Computed values

MACE-MPA-0 (machine-learned potential) gives Ba2MoO6Ti in Fm-3m a lowest optical phonon at the zone centre (negative if imaginary) of -91.57 cm⁻¹.

rVV10 predicts that C2H4O2SSe in Pc (external pressure of 3 GPa) has a lowest optical phonon at the zone centre (negative if imaginary) of 39.46 cm⁻¹.

PBEsol gives MgPd3Y2 in P4/mmm a lowest optical phonon at the zone centre (negative if imaginary) of 71.06 cm⁻¹.

SevenNet-l3i5 (machine-learned potential) gives PbS4Tl2Zn2 in C2/m a lowest optical phonon at the zone centre (negative if imaginary) of 16.95 cm⁻¹.

PET-OMat-S (machine-learned potential) gives Cd4Hg2SeTe5 in Cm a lowest optical phonon at the zone centre (negative if imaginary) of 21.42 cm⁻¹.

PET-OMAD-S (machine-learned potential) predicts that CdCuGaHgSe4 in I-4 has a lowest optical phonon at the zone centre (negative if imaginary) of 37.52 cm⁻¹.

rVV10 gives C26H17I2NO4 in P-1 a lowest optical phonon at the zone centre (negative if imaginary) of 21.28 cm⁻¹.

MACE-MPA-0 (machine-learned potential) gives O3Y in Cmcm a lowest optical phonon at the zone centre (negative if imaginary) of 51.39 cm⁻¹.

optB88-vdW gives ordered Cd0.5Zn0.5Pd in Fm-3m a lowest optical phonon at the zone centre (negative if imaginary) of 114.0 cm⁻¹.

PET-OMat-S (machine-learned potential) gives HfU2 in P6/mmm a lowest optical phonon at the zone centre (negative if imaginary) of 91.22 cm⁻¹.

PBEsol gives GaMnPd2 in I4/mmm a lowest optical phonon at the zone centre (negative if imaginary) of 105.1 cm⁻¹.

GFN1-xTB (tight binding) predicts that a nanosheet of NbS2 (uniaxial strain of +2% in the sheet plane, transverse to the shortest primitive vector, no Poisson relaxation) has a lowest optical phonon at the zone centre (negative if imaginary) of 104.0 cm⁻¹.

PBEsol predicts that BiGaO6Se in P312 has a lowest optical phonon at the zone centre (negative if imaginary) of 102.1 cm⁻¹, a mean electronic relative permittivity of 5.664 and a long-wavelength refractive index (mean over directions) of 2.380.

HISS gives VNi in P4/mmm a lowest optical phonon at the zone centre (negative if imaginary) of 201.6 cm⁻¹.

PET-OMat-S (machine-learned potential) predicts that Co2RuSi5Ti in P3m1 (remark: doubtful: it relaxed to a cell whose proportions differ from the given one's by over 8%) has a lowest optical phonon at the zone centre (negative if imaginary) of 98.06 cm⁻¹.

PET-MAD-S 1.6 (machine-learned potential) gives LiPt4PdSb in P4/mmm a lowest optical phonon at the zone centre (negative if imaginary) of 62.86 cm⁻¹.

PBEsol gives Sb2Te3 in I41md a lowest optical phonon at the zone centre (negative if imaginary) of -47.34 cm⁻¹, a reflectance at 589 nm of 59.53 %, a refractive index at 589 nm of 4.541, an extinction coefficient at 589 nm of 3.766, a refractive index at 193 nm of 0.993 and an extinction coefficient at 193 nm of 1.793. Measurements on Sb2Te3 (trigonal, R-3m) find a refractive index of 9.

r2SCAN+D3(BJ) gives C6H6N2O2 in Pna21 (external pressure of 2 GPa) a lowest optical phonon at the zone centre (negative if imaginary) of 30.57 cm⁻¹.

PET-OMAD-S+D3(BJ) (machine-learned potential) predicts that SbAs3Se6 in P21/m has a lowest optical phonon at the zone centre (negative if imaginary) of 27.62 cm⁻¹.

SevenNet-l3i5 (machine-learned potential) gives CoFe4Ga5 in P4/mmm a lowest optical phonon at the zone centre (negative if imaginary) of 65.93 cm⁻¹.

PET-OMat-S (machine-learned potential) predicts that Co6Rh in C2/m has a lowest optical phonon at the zone centre (negative if imaginary) of 114.1 cm⁻¹.

SevenNet-l3i5 (machine-learned potential) predicts that Al4Co2RhRu in I4/mmm has a lowest optical phonon at the zone centre (negative if imaginary) of 132.7 cm⁻¹.

r2SCAN gives CoNiRu in P3m1 a lowest optical phonon at the zone centre (negative if imaginary) of 74.41 cm⁻¹.

PBEsol predicts that CdPbTe2 in P3m1 has a lowest optical phonon at the zone centre (negative if imaginary) of 11.25 cm⁻¹.